Simulation summary

Compound & Space group & measured & Functional & Result \\
\hline
lutetium aluminum carbide LuAl$_{3}$C$_{3}$ & P6$_{3}$/mmc & - & r2SCAN & calculated density 5.73 g/cc; energy relative to the most stable decomposition products -85 meV/atom; atomisation energy per atom 5.89 eV per atom \\
ordered Zr$_{0.5}$Ti$_{0.5}$Te$_{2}$ & P2/m & - & rev-vdW-DF2 & calculated density 6.38 g/cc; energy relative to the most stable decomposition products 12 meV/atom; density of states at the Fermi level 0.42 per eV per atom \\
Zr$_{3}$Co$_{8}$Cu intermetallic & R3m & - & r2SCAN & calculated density 8.38 g/cc; energy relative to the most stable decomposition products 48 meV/atom; atomisation energy per atom 5.04 eV per atom; density of states at the Fermi level 0.97 per eV per atom \\
LaSiTe$_{3}$ & P2$_{1}$/c & - & r2SCAN & calculated density 5.56 g/cc; energy relative to the most stable decomposition products -3 meV/atom; atomisation energy per atom 4.10 eV per atom \\
PaMg$_{2}$Rh$_{3}$ intermetallic & Cmmm & - & r2SCAN & calculated density 9.62 g/cc; energy relative to the most stable decomposition products -47 meV/atom; atomisation energy per atom 5.11 eV per atom; density of states at the Fermi level 0.24 per eV per atom \\
scandium platinum silicide Sc$_{2}$Pt$_{3}$Si$_{2}$ & Pbam & - & r2SCAN & calculated density 10.82 g/cc; energy relative to the most stable decomposition products -35 meV/atom; atomisation energy per atom 6.19 eV per atom; density of states at the Fermi level 0.17 per eV per atom \\
Zr$_{6}$AgIn intermetallic & Fm$\bar{3}$m & - & r2SCAN & calculated density 7.33 g/cc; energy relative to the most stable decomposition products 49 meV/atom; atomisation energy per atom 5.06 eV per atom; density of states at the Fermi level 0.80 per eV per atom \\
hafnium tantalum phosphide HfTa$_{2}$P & Cmcm & - & r2SCAN & calculated density 13.80 g/cc; energy relative to the most stable decomposition products 3 meV/atom; atomisation energy per atom 7.21 eV per atom; density of states at the Fermi level 0.39 per eV per atom \\
cobalt gallium germanide Co$_{4}$GaGe$_{3}$ & R3 & - & r2SCAN & calculated density 8.87 g/cc; energy relative to the most stable decomposition products 39 meV/atom; atomisation energy per atom 4.26 eV per atom; density of states at the Fermi level 0.19 per eV per atom \\
CaCu5-type YNi$_{5}$ & - & density = 7.76 g/cm³ (CaCu5 type, X-ray density from lattice constants) & r2SCAN & calculated density 7.99 g/cc; energy relative to the most stable decomposition products -29 meV/atom; atomisation energy per atom 4.86 eV per atom; density of states at the Fermi level 0.72 per eV per atom \\
bismuth indium oxide BiInO$_{4}$ & P2$_{1}$/c & - & r2SCAN & calculated density 8.01 g/cc; energy relative to the most stable decomposition products 23 meV/atom; atomisation energy per atom 3.98 eV per atom \\
PdAg2S & Cmcm & - & r2SCAN+rVV10 & calculated density 8.65 g/cc; energy relative to the most stable decomposition products 43 meV/atom; atomisation energy per atom 3.64 eV per atom; density of states at the Fermi level 0.11 per eV per atom \\
copper gallium sulfide Cu$_{3}$GaS$_{4}$ & I$\bar{4}$2m & - & HSE06 & calculated density 4.40 g/cc; energy relative to the most stable decomposition products 85 meV/atom \\
gold gallium telluride AuGaTe$_{2}$ & Ibam & - & r2SCAN+rVV10 & calculated density 7.56 g/cc; energy relative to the most stable decomposition products 3 meV/atom; atomisation energy per atom 3.22 eV per atom; density of states at the Fermi level 0.01 per eV per atom \\
ordered ZnGe$_{0.5}$Si$_{0.5}$P$_{2}$ & I$\bar{4}$ & - & r2SCAN & calculated density 3.80 g/cc; energy relative to the most stable decomposition products 0 meV/atom; atomisation energy per atom 3.48 eV per atom \\
Sm$_{2}$Fe$_{4}$Co$_{13}$ intermetallic & R3m & - & r2SCAN & calculated density 8.63 g/cc; energy relative to the most stable decomposition products 58 meV/atom; density of states at the Fermi level 0.79 per eV per atom \\
copper nickel oxide Cu$_{2}$NiO$_{3}$ & Pmmn & - & r2SCAN+U & calculated density 6.61 g/cc; energy relative to the most stable decomposition products 32 meV/atom \\
palladium gallium germanide Pd$_{4}$Ga$_{3}$Ge & R3 & - & r2SCAN & calculated density 9.85 g/cc; energy relative to the most stable decomposition products 16 meV/atom; atomisation energy per atom 4.18 eV per atom; density of states at the Fermi level 0.20 per eV per atom \\
NaBa3In & Cmcm & - & r2SCAN+rVV10 & calculated density 3.98 g/cc; energy relative to the most stable decomposition products 48 meV/atom; atomisation energy per atom 2.33 eV per atom; density of states at the Fermi level 0.72 per eV per atom \\
telluronevskite (Bi$_{3}$TeSe$_{2}$) & - & - & r2SCAN+rVV10 & calculated density 7.98 g/cc; energy relative to the most stable decomposition products 2 meV/atom; atomisation energy per atom 2.91 eV per atom; density of states at the Fermi level 0.049 per eV per atom \\
Ru3GaGe2 & P4/mmm & - & r2SCAN & calculated density 10.59 g/cc; energy relative to the most stable decomposition products 8 meV/atom; atomisation energy per atom 5.20 eV per atom; density of states at the Fermi level 0.26 per eV per atom \\
potassium barium silver telluride KBaAg$_{2}$Te$_{4}$ & I4mm & - & r2SCAN+rVV10 & calculated density 6.11 g/cc; energy relative to the most stable decomposition products -13 meV/atom; atomisation energy per atom 3.30 eV per atom; density of states at the Fermi level 0.24 per eV per atom \\
CaW2O6 & Pnma & - & r2SCANh & calculated density 7.51 g/cc; energy relative to the most stable decomposition products 98 meV/atom \\
gadolinium titanium oxide GdTiO$_{3}$ & Pnma & - & r2SCAN+rVV10 & calculated density 7.22 g/cc; energy relative to the most stable decomposition products -13 meV/atom; atomisation energy per atom 7.11 eV per atom \\